Computed values

Q: What does r2SCAN give for ScRuGa (Imma)?
A: The elastic constant (C44) is 65.8 GPa, the elastic constant (C55) is 88.9 GPa and the elastic constant (C66) is 56.5 GPa.

Task: estimate the r2SCAN result for Mg2Pd6BP (P-1).
Answer: elastic constant (C44) 42.4 GPa, elastic constant (C55) 27.2 GPa, elastic constant (C66) 28.0 GPa, elastic constant (C14) -21.9 GPa, elastic constant (C15) -3.5 GPa and elastic constant (C16) -12.8 GPa

Q: What does r2SCAN give for Zr4AgIn3 intermetallic (I4/mmm)?
A: The elastic constant (C11) is 142 GPa, the elastic constant (C12) is 75.7 GPa, the elastic constant (C13) is 88.8 GPa, the elastic constant (C33) is 138 GPa, the elastic constant (C44) is 77.6 GPa and the elastic constant (C66) is 19.1 GPa.

Q: What does r2SCAN give for Mg2In3Ga4 intermetallic (P-1)?
A: The elastic constant (C44) is 5.6 GPa, the elastic constant (C55) is 15.5 GPa, the elastic constant (C66) is 7.7 GPa, the elastic constant (C14) is -2.8 GPa, the elastic constant (C15) is -8.6 GPa and the elastic constant (C16) is -3.7 GPa.

Task: estimate the r2SCAN result for the sodium tungsten oxide Na4WO5 (P-1).
Answer: elastic constant (C44) 45.6 GPa, elastic constant (C55) 45.0 GPa, elastic constant (C66) 38.8 GPa, elastic constant (C14) -0.6 GPa, elastic constant (C15) -1.3 GPa and elastic constant (C16) -0.7 GPa

Task: estimate the r2SCAN result for Zn2TeS (P-4m2).
Answer: elastic constant (C11) 110 GPa, elastic constant (C12) 26.6 GPa, elastic constant (C13) 48.3 GPa, elastic constant (C33) 84.3 GPa, elastic constant (C44) 38.3 GPa and elastic constant (C66) 18.8 GPa

Task: estimate the r2SCAN+U result for V3O4F2 (P-1).
Answer: elastic constant (C24) -38.3 GPa, elastic constant (C25) -9.2 GPa, elastic constant (C26) -11.0 GPa, elastic constant (C34) 7.0 GPa, elastic constant (C35) -4.8 GPa and elastic constant (C36) 23.7 GPa

Q: What does r2SCAN+U give for the iron oxide Fe17O18 (P-1)?
A: The elastic constant (C11) is 264 GPa, the elastic constant (C12) is 118 GPa, the elastic constant (C13) is 125 GPa, the elastic constant (C22) is 247 GPa, the elastic constant (C23) is 123 GPa and the elastic constant (C33) is 253 GPa.

Task: estimate the r2SCAN result for LuNiGe2 (Cmcm).
Answer: elastic constant (C44) 56.6 GPa, elastic constant (C55) 52.6 GPa and elastic constant (C66) 30.8 GPa

Task: estimate the r2SCAN result for FePd5 intermetallic (Cmmm).
Answer: elastic constant (C44) 94.0 GPa, elastic constant (C55) 90.2 GPa and elastic constant (C66) 98.5 GPa

Task: estimate the r2SCAN result for NdMoO4Br (P-1).
Answer: elastic constant (C44) 8.3 GPa, elastic constant (C55) 26.4 GPa, elastic constant (C66) 10.5 GPa, elastic constant (C14) 4.6 GPa, elastic constant (C15) 4.1 GPa and elastic constant (C16) -7.4 GPa

Q: What does r2SCAN give for Ba2AgSn2 intermetallic (C2/m)?
A: The elastic constant (C44) is 24.3 GPa, the elastic constant (C55) is 18.6 GPa, the elastic constant (C66) is 15.6 GPa, the elastic constant (C15) is -6.0 GPa, the elastic constant (C25) is 0.6 GPa and the elastic constant (C35) is -5.0 GPa.

Q: What does r2SCAN+rVV10 give for the sodium silver hafnium chloride NaAgHfCl6 (P-31c)?
A: The elastic constant (C11) is 40.3 GPa, the elastic constant (C12) is 24.2 GPa, the elastic constant (C13) is 17.2 GPa, the elastic constant (C33) is 30.4 GPa, the elastic constant (C44) is 12.1 GPa and the elastic constant (C15) is 2.6 GPa.

Q: What does r2SCAN give for Mn2CrGeSe6 (R3)?
A: The elastic constant (C11) is 112 GPa, the elastic constant (C12) is 47.8 GPa, the elastic constant (C13) is 49.6 GPa, the elastic constant (C33) is 101 GPa, the elastic constant (C44) is 31.0 GPa and the elastic constant (C14) is -4.9 GPa.

Task: estimate the r2SCAN+rVV10 result for ZnIn3AsTe4 (P1).
Answer: elastic constant (C44) 16.5 GPa, elastic constant (C55) 26.3 GPa, elastic constant (C66) 27.4 GPa, elastic constant (C14) 0.2 GPa, elastic constant (C15) -0.1 GPa and elastic constant (C16) 0.4 GPa

Task: estimate the r2SCAN result for MgCoSn intermetallic (P4/nmm).
Answer: elastic constant (C11) 138 GPa, elastic constant (C12) 16.8 GPa, elastic constant (C13) 40.5 GPa, elastic constant (C33) 135 GPa, elastic constant (C44) 15.0 GPa and elastic constant (C66) 45.8 GPa

Q: What does r2SCAN give for the magnesium tantalum nitride Mg2TaN3 (C2/c)?
A: The elastic constant (C46) is -33.8 GPa.

Q: What does r2SCAN+rVV10 give for the cesium ytterbium chloride CsYbCl3 (Pm-3m)?
A: The elastic constant (C11) is 72.9 GPa, the elastic constant (C12) is 9.7 GPa and the elastic constant (C44) is 12.0 GPa.

Q: What does r2SCAN give for the barium copper zinc fluoride BaCuZn2F8 (P-1)?
A: The elastic constant (C45) is -6.9 GPa, the elastic constant (C46) is 0.2 GPa and the elastic constant (C56) is -5.3 GPa.

Q: What does r2SCAN give for Ba2MgAu6Si (R-3m)?
A: The elastic constant (C11) is 109 GPa, the elastic constant (C12) is 54.4 GPa, the elastic constant (C13) is 51.0 GPa, the elastic constant (C33) is 82.3 GPa, the elastic constant (C44) is 16.1 GPa and the elastic constant (C14) is -5.9 GPa.

Task: estimate the r2SCAN result for olivine LiInGeO4.
Answer: elastic constant (C44) 46.8 GPa, elastic constant (C55) 54.6 GPa and elastic constant (C66) 54.3 GPa

Q: What does r2SCAN give for the scandium nickel silicide ScNi4Si (Cmmm)?
A: The elastic constant (C44) is 65.6 GPa, the elastic constant (C55) is 95.5 GPa and the elastic constant (C66) is 80.3 GPa.

Task: estimate the r2SCAN result for Sc4RhPdCu2 intermetallic (R-3m).
Answer: elastic constant (C11) 173 GPa, elastic constant (C12) 84.9 GPa, elastic constant (C13) 82.0 GPa, elastic constant (C33) 176 GPa, elastic constant (C44) 42.2 GPa and elastic constant (C14) -4.2 GPa

Task: estimate the r2SCAN result for the potassium cadmium vanadium oxide KCd4V3O12 (Cc).
Answer: elastic constant (C44) 18.3 GPa, elastic constant (C55) 37.5 GPa, elastic constant (C66) 8.8 GPa, elastic constant (C15) 6.7 GPa, elastic constant (C25) 5.9 GPa and elastic constant (C35) -6.9 GPa

Q: What does r2SCAN+rVV10 give for (C10H6)(C8H4N2) (P-1)?
A: The elastic constant (C24) is -12.9 GPa, the elastic constant (C25) is 9.5 GPa, the elastic constant (C26) is -7.9 GPa, the elastic constant (C34) is -10.8 GPa, the elastic constant (C35) is 6.7 GPa and the elastic constant (C36) is -9.5 GPa.

Task: estimate the r2SCAN result for Ba2IrPdAl4 intermetallic (Amm2).
Answer: elastic constant (C44) 14.0 GPa, elastic constant (C55) 22.7 GPa and elastic constant (C66) 55.4 GPa

Q: What does r2SCAN give for Cu2Zn8Al intermetallic (C2/m) (remark: elastically unstable)?
A: The elastic constant (C44) is -1.1 GPa, the elastic constant (C55) is 28.8 GPa, the elastic constant (C66) is 40.0 GPa, the elastic constant (C15) is -0.9 GPa, the elastic constant (C25) is 0.0 GPa and the elastic constant (C35) is -13.7 GPa.

Q: What does r2SCAN give for the cobalt germanide CoGe (P63/mmc)?
A: The elastic constant (C11) is 211 GPa, the elastic constant (C12) is 155 GPa, the elastic constant (C13) is 133 GPa, the elastic constant (C33) is 291 GPa and the elastic constant (C44) is 139 GPa.

Q: What does r2SCAN give for Ba6YCu3O11 (Cm)?
A: The elastic constant (C44) is 33.4 GPa, the elastic constant (C55) is 45.6 GPa, the elastic constant (C66) is 32.4 GPa, the elastic constant (C15) is -9.2 GPa, the elastic constant (C25) is 2.9 GPa and the elastic constant (C35) is -8.0 GPa.

Task: estimate the r2SCAN result for BaMnO2Se (Cmcm).
Answer: elastic constant (C44) 29.8 GPa, elastic constant (C55) 17.5 GPa and elastic constant (C66) 15.6 GPa

Task: estimate the r2SCAN result for La2AuGa intermetallic (Amm2).
Answer: elastic constant (C44) 5.0 GPa, elastic constant (C55) 26.2 GPa and elastic constant (C66) 29.1 GPa

Task: estimate the r2SCAN+rVV10 result for Ga2Te2Se (Imm2).
Answer: elastic constant (C44) 22.7 GPa, elastic constant (C55) 23.1 GPa and elastic constant (C66) 10.0 GPa